[HSE] VPtO₄ (I4₁md) (remark: not the ground state): theoretical smallest direct gap = 2.552 eV, largest spin moment on one atom = 0.876 μB
[PET-OMat-S (machine-learned potential)] V₂Ru₃ (I4/mmm) (remark: without LO-TO splitting): highest zone-center phonon = 304 cm-1